First-principles data

LAK on r2SCAN geometries predicts that an O atom (bonded to 3 Ga at 1.86 to 2.01 Å) in amorphous In-Ga oxide (In:Ga = 1:5) (defect-free, quenched sample 7) (remark: such values missed their lab check; a learned potential made the glass) has a ¹⁷O NMR quadrupolar coupling parameter C_Q of 6.26 MHz.
HSE06 on r2SCAN geometries predicts that an O atom (bonded to 2 In and 1 Ga; 3.92 Å from the defect) at interstitial H (charge +1; as a hydroxyl; nearest metals Ga at 2.3 Å, Ga at 2.4 Å, Ga at 2.7 Å, Ga at 2.8 Å and In at 2.9 Å) in In-Ga-O in the amorphous phase (In:Ga at. ratio 1:1) (remark: such values missed their lab check; a learned potential made the glass) has a ¹⁷O NMR quadrupolar coupling parameter C_Q of 4.59 MHz.
HSE06 on r2SCAN geometries gives an O atom (neighbours Ga at 1.80 Å (which has 4 O), Ga at 2.00 Å (5 O), In at 2.15 Å (6 O); 3.67 Å from the defect) at an O vacancy holding one H (charge -1; as H on metal; the missing O was bonded to 1 In, 2 Ga and 1 Zn; nearest metals Ga at 1.7 Å, Zn at 2.1 Å, In at 2.3 Å, Ga at 2.6 Å and Ga at 3.4 Å) in amorphous In-Ga-Zn oxide (In:Ga:Zn = 1:4:1) (remark: such values missed their lab check; a learned potential made the glass; metals trap two of the electrons, and in HSE06 such forms are almost never as stable as charge +1; includes a lasting rearrangement of the glass; the sign means little, as η is near 1) a ¹⁷O NMR quadrupolar coupling parameter C_Q of -5.23 MHz and a quadrupolar asymmetry parameter η_Q of 0.93.
HSE06 on r2SCAN geometries gives an O atom (bonded to 4 Zn; 3.32 Å from the defect) at interstitial H (charge +1; as a hydroxyl; nearest metals Zn at 2.4 Å, Zn at 2.6 Å, Zn at 3.1 Å, Ga at 3.1 Å and Zn at 3.1 Å) in Ga-Zn-O in the amorphous phase (Ga:Zn at. ratio 1:5) (remark: such values missed their lab check; a learned potential made the glass) a ¹⁷O NMR quadrupolar coupling parameter C_Q of 3.30 MHz.
LAK on r2SCAN geometries gives an O atom (bonded to 2 In and 1 Ga; 3.50 Å from the defect) at interstitial H (charge +1; as a hydroxyl; nearest metals Ga at 2.5 Å, Ga at 2.5 Å, Zn at 2.9 Å, In at 3.0 Å and In at 4.0 Å) in a-InGaZnO (In:Ga:Zn = 1:2:1) (remark: such values missed their lab check; a learned potential made the glass; includes a lasting rearrangement of the glass) a ¹⁷O NMR quadrupolar coupling parameter C_Q of 5.26 MHz.
LAK on r2SCAN geometries gives an O atom (bonded to 1 In and 2 Ga; 3.15 Å from the defect) at an O vacancy holding one H (charge -1; as H on metal; the missing O was bonded to 2 In and 2 Ga; nearest metals In at 1.9 Å, Ga at 1.9 Å, Ga at 2.1 Å, In at 2.6 Å and Ga at 3.5 Å) in amorphous In-Ga oxide (In:Ga = 2:1) (remark: such values missed their lab check; a learned potential made the glass; metals trap two of the electrons, and in HSE06 such forms are almost never as stable as charge +1) a ¹⁷O NMR quadrupolar coupling parameter C_Q of 3.36 MHz.
LAK on r2SCAN geometries predicts that an O atom (bonded to 3 Ga; 3.97 Å from the defect) at two interstitial H from a split H2 (charge 0; as one H on metal and a hydroxyl; the metals nearest to either H are Ga at 1.6 Å, Ga at 2.4 Å, Ga at 2.5 Å, Zn at 2.8 Å and Ga at 3.0 Å) in Ga-Zn-O in the amorphous phase (Ga:Zn at. ratio 5:1) (remark: such values missed their lab check; a learned potential made the glass) has a ¹⁷O NMR quadrupolar coupling parameter C_Q of 4.77 MHz.
LAK on r2SCAN geometries predicts that an O atom (bonded to 2 In and 2 Zn; 3.15 Å from the defect) at an O vacancy (charge +2; the missing O was bonded to 1 In and 3 Zn; nearest metals Zn at 2.3 Å, Zn at 2.3 Å, Zn at 2.5 Å, In at 2.5 Å and Zn at 3.1 Å) in In-Zn-O in the amorphous phase (In:Zn at. ratio 1:3) (remark: such values missed their lab check; a learned potential made the glass; includes a lasting rearrangement of the glass) has a ¹⁷O NMR quadrupolar coupling parameter C_Q of 1.52 MHz.